{"compound": "WTc2Si", "space_group": "Fm-3m, No. 225", "method": "r2SCAN, at 300 K with vibrations", "volume at 300 K with vibrations by r2SCAN [Å³ per atom]": 14.08}
{"compound": "GaCl2F", "space_group": "Immm, No. 71", "method": "r2SCAN meta-GGA", "shear modulus [GPa]": 18, "Young's modulus [GPa]": 44}
{"compound": "LaZrO3", "space_group": "Pnma, No. 62", "method": "r2SCAN meta-GGA", "net moment [μB per atom]": 0.00}
{"compound": "CuZn3Zr4N8", "space_group": "Cm, No. 8", "method": "r2SCAN meta-GGA", "energy of formation [eV per atom]": -1.00}
{"compound": "Ac3InO", "space_group": "Pm-3m, No. 221", "method": "revTPSS", "net moment [μB per atom]": 0.00}
{"compound": "SiTe2 (silicon ditelluride)", "space_group": "I-42d, No. 122", "experimental value": "SiTe2 (CdI2 type, P-3m1): density 4.39 g/cm³ (pycnometry)", "method": "r2SCAN+rVV10", "density [g/cm³]": 4.73, "energy above competing phases [meV/atom]": 3, "cohesive energy [eV/atom]": 3.35}
{"compound": "CsCu2Sb", "space_group": "C2/m, No. 12", "method": "vdW-DF3-opt2", "energy of formation [eV per atom]": -0.12}
{"compound": "Be2GeSiAs4", "space_group": "I-4", "system": "interstitial H", "method": "r2SCAN+rVV10", "binding energy of one added H atom [eV]": -1.88, "volume that one added H atom takes up [Å³]": 8.1}
{"compound": "LaTiN2 (101)", "space_group": "P4/nmm, No. 129", "method": "r2SCAN meta-GGA", "surface energy [J/m²]": 1.30}
{"compound": "Mg2Ni3Cu (01-12)", "space_group": "R-3m, No. 166", "system": "spin-restricted", "method": "r2SCAN meta-GGA", "surface energy [J/m²]": 1.75}
{"compound": "CaAl2ThO6", "space_group": "P21/m, No. 11", "method": "r2SCAN meta-GGA", "energy of formation [eV per atom]": -3.56}
{"compound": "ZrAsP", "space_group": "P4/nmm", "system": "interstitial H", "method": "r2SCAN meta-GGA", "binding energy of one added H atom [eV]": -0.85, "volume that one added H atom takes up [Å³]": 6.2, "change of the cell's net moment with one H atom added [μB]": 0.00}
{"compound": "BeSiAs2", "space_group": "P-4m2, No. 115", "method": "r2SCAN meta-GGA", "computed band gap [eV]": 0.96}
{"compound": "Ti2MoSi2", "space_group": "P4/mbm, No. 127", "method": "r2SCAN meta-GGA", "bulk modulus [GPa]": 182}
{"compound": "VRh4Cu3", "space_group": "C2/m", "system": "(100) surface", "method": "r2SCAN meta-GGA", "surface energy [J/m²]": 1.96}
{"compound": "L10 MnIr", "space_group": "P4/mmm", "method": "r2SCAN meta-GGA", "shear modulus [GPa]": 151, "Young's modulus [GPa]": 370}